At the DFT (LDA) level, NbAgCu4 [F-43m, no. 216] (remark: without LO-TO splitting) shows a highest zone-center phonon frequency of 400 cm⁻¹.